Within PBE+D2, a sheet of ZrSSe (R3m) (3 layers) (remark: doubtful) is found to have a CBM depth below vacuum of 5.87 eV.
Within PET-OMat-S+D3(BJ) (machine-learned potential), Se_Ag⁰ in Na₄Ag₄SeSTe₂ (I4mm, tetragonal) (24-atom cell, from the pure elements) is found to have a formation enthalpy of 1.03 eV.
A tin atom occupying a tungsten lattice site in trigonal NbWCN (#156) (substituted fraction x = 1/9) was studied in GGA-PBE, where its density of states within about 0.4 eV of the Fermi energy equals 0.332 states/eV per atom.
A two-dimensional crystal of monoclinic TiSnSe$_4$ (#12) (2-layer) was studied in LDA, where its density of states within about 0.2 eV of the Fermi energy equals 0.239 states/eV per atom.
Within GGA-PBE, orthorhombic ordered Sn$_{0.2}$Si$_{0.3}$Ge$_{0.5}$ (#44) is found to have an E$_f$ of 0.06 eV/atom.
Within PBE+D4, a sheet of Ga2SeS is found to have a calculated widest gap in the density of states around E$_F$ of 2.259 eV and a calculated energy gap between occupied and unoccupied states of 2.259 eV.
hexagonal ordered W$_{0.5}$Mo$_{0.5}$N(11$\bar{2}$0) (#194) (4.3 Å thick) was studied in PW91, where its calculated energy gap equals 0.00 eV.
trigonal ordered In$_{0.5}$Ga$_{0.5}$As (#156) was studied in HSE, where its calculated widest gap in the density of states around E$_F$ equals 0.483 eV and its calculated energy gap between occupied and unoccupied states equals 0.483 eV. Measurements on In0.5Ga0.5As (alloy, F-43m) find a band gap of 0.72 eV (polycrystal, 300 K, direct, n = 5e16 to 2.5e18 cm-3, photoconductivity).
Within GGA-PBE, K2H4PN (Pm) is found to have a mean atomic volume of 18.9 Å³ per atom.
Within LDA, a neutral tellurium monovacancy in trigonal ZrTe$_2$ (#164) (27-atom supercell at -0.75% (0001) epitaxial strain) is found to have a density of states within about 0.4 eV of the Fermi energy of 0.440 states/eV per atom.
rutile WO$_2$(100) (12.3 Å thick) was studied in LDA, where its vacuum work function equals 6.21 eV. Measurements on WO2 (P21/c) find a work function of 4.95 eV.
Within GGA-PBE, monoclinic ordered Hf$_{0.5}$Zr$_{0.5}$O$_2$(010) (#7) (15.2 Å thick) is found to have an E$_{surf}$ of 1.68 J/m^2.
Within GGA-PBEsol, trigonal AgAlTe$_2$ (#156) is found to have a cell length a of 4.400 Å, a unit-cell edge length c of 7.236 Å, a density of 5.338 g/cm³, an avg. NN distance r$_{NN}$ of 2.625 Å and a shortest nearest-neighbor distance of 2.529 Å.
Within GGA-PBEsol, Pt (Fm-3m) is found to have a cell length a of 3.919 Å, a density of 21.53 g/cm³, an avg. NN distance r$_{NN}$ of 2.771 Å and a mean bond length at the Pt site for 12-fold coordination of 2.771 Å. As measured, it has a = 3.923 Å (cubic, 300 K) and a density of 21.46 g/cm³ (cubic close-packed).
orthorhombic ordered Zn$_{0.75}$Cd$_{0.25}$ (#44) was studied in GGA-PBEsol, where its density equals 7.942 g/cm³, its avg. NN distance r$_{NN}$ equals 2.715 Å, its cell length a equals 2.723 Å, its unit cell dimension b equals 10.06 Å, its unit-cell edge length c equals 4.709 Å and its mean bond length at the Zn site for 12-fold coordination equals 2.841 Å.
Within LDA, orthorhombic HfWVIrO$_8$ (#47) (remark: doubtful) is found to have a mean atomic volume of 10.8 Å³ per atom.
cubic ZrN(110) (11.3 Å thick) was studied in LDA (remark: doubtful: it includes the strain energy of another functional's geometry), where its E$_{surf}$ equals 3.09 J/m^2.
tetragonal Ti$_3$CN$_2$(001) (#139) (12.7 Å thick) was studied in RPBE, where its density of states within about 0.2 eV of the Fermi energy equals 0.360 states/eV per atom.
cubic Au$_3$Li(111) (#221) (9.2 Å thick) was studied in LDA (remark: doubtful), where its density of states within about 0.2 eV of the Fermi energy equals 0.263 states/eV per atom.
Within LDA, tetragonal MnCuZn$_2$(110) (#123) (7.7 Å thick) is found to have a calculated energy gap of 0.00 eV.
monoclinic ordered ZrSi$_{0.5}$Ge$_{1.5}$ (#8) was studied in PW91, where its mean atomic volume equals 18.3 Å³ per atom.
A two-dimensional crystal of tetragonal AgCdSb$_3$ (#107) (1L) was studied in GGA-PBE, where its density of states within about 0.2 eV of the Fermi energy equals 0.438 states/eV per atom.
Within LDA, a neutral tantalum monovacancy in monoclinic LiGeTaO$_5$ (#15) (cell size N$_{atoms}$ = 32) is found to have a net μ$_{spin}$ per cell of 5.001 Bohr magnetons and a maximum site-projected spin moment of 0.540 Bohr magnetons.
hexagonal RbZnCl$_3$ (#194) was studied in GGA-PBEsol, where its electron band mass equals 0.38 m_e.
Within r²SCAN, rhombohedral TiTa$_2$NbC$_4$ (#160) is found to have a density of states within about 0.4 eV of the Fermi energy of 0.309 states/eV per atom.
A neutral hydrogen interstitial defect in tetragonal In$_2$AlP$_2$Sb (#107) (30-atom host supercell, chemical potentials taken from the elemental phases) was studied in GGA-PBEsol (remark: doubtful: it includes the strain energy of another functional's geometry), where its formation enthalpy equals -0.35 eV.
rhombohedral Y$_2$ScAlN$_4$(11$\bar{2}$0) (#160) (8.1 Å thick) was studied in LDA, where its CBM depth below vacuum equals 2.54 eV.
Within RPBE, a two-dimensional crystal of rhombohedral ScGeSbTe$_4$ (#160) (1L) (remark: doubtful) is found to have a CBM depth below vacuum of 4.25 eV.
orthorhombic ordered Sn$_{0.75}$Ge$_{0.25}$O$_2$ (#65) was studied in vdW-DF-C09, where its calculated widest gap in the density of states around E$_F$ equals 0.251 eV and its calculated energy gap between occupied and unoccupied states equals 0.251 eV.
Within r²SCAN, a neutral aluminum monovacancy (next to 1 As and 3 P) in rhombohedral ordered AlP$_{0.5}$As$_{0.5}$ (#160) (cell size N$_{atoms}$ = 28) (remark: doubtful: the moment doesn't fit the electron count, so bands are partly filled on this k-mesh) is found to have a net μ$_{spin}$ per cell of 2.852 Bohr magnetons and a maximum site-projected spin moment of 0.207 Bohr magnetons.
A neutral gallium monovacancy (site 1 of 2) in trigonal ordered Al$_{0.5}$Ga$_{0.5}$N (#156) (cell size N$_{atoms}$ = 32) was studied in LDA (remark: doubtful: the moment doesn't fit the electron count, so bands are partly filled on this k-mesh), where its net μ$_{spin}$ per cell equals 2.772 Bohr magnetons and its maximum site-projected spin moment equals 0.677 Bohr magnetons.
Zn3SSeTe (Cm) was studied in PET-MAD-S 1.6+D3(BJ) (machine-learned potential), where its lowest zone-center optical phonon frequency (negative if imaginary) equals 65.21 cm⁻¹.